| Compound | Symmetry | Case | Functional | Remark | ⁶⁹Ga nuclear quadrupole coupling eQV_zz/h [MHz] | Voronoi atomic spin population ρ [electrons] |
|---|---|---|---|---|---|---|
| wurtzite GaN | P6_3mc | silicon-vacancy pair (SiGa–VGa), charge 0, spin 1, about C1 symmetry, nucleus: Ga with 4 N at 1.93 to 1.95 Å, 1.93 Å from the atom with the most spin | r2SCAN on HSE06 geometries | the ground state is unsure | 8.32 | -0.003 |